gaseous SiH3F, name: fluorosilane by PBE0-D3(BJ)//ωB97X-D3(BJ) -> vertical ionisation energy (VIE) 12.47 eV